Simulation summary

r2SCAN meta-GGA run on TlHgCl3 [#62], (010) slab, slab thickness = 8.6 Å finished: electron affinity = 3.69 eV
r2SCAN meta-GGA run on K2AgVCl6 [#164], (10-10) slab, slab thickness = 11.9 Å finished: electron affinity = 4.49 eV
DFT (PBEsol) run on MgCdZn3Te5, film, in (010) orientation,, approximately 9 Å thick, indexed in the unit cell of the ordered structure finished: electron affinity = 3.49 eV
DFT (PBEsol) run on InAlTe2 [#160], (11-20) slab, slab thickness = 8.1 Å finished: electron affinity = 4.38 eV
r²SCAN+D3(BJ) run on boron monoselenide [#160], freestanding sheet, 4L (remark: doubtful) finished: electron affinity = 3.09 eV
r2SCAN meta-GGA run on SrCO3 [Ama2], (110) surface, 8.0 Å film finished: electron affinity = 1.12 eV
r²SCAN+SOC run on Na2UI6 [#148], freestanding sheet, 2L finished: electron affinity = 5.37 eV
DFT-LDA run on InAl3P2As2 [#8], (010) slab, slab thickness = 8.0 Å finished: electron affinity = 4.27 eV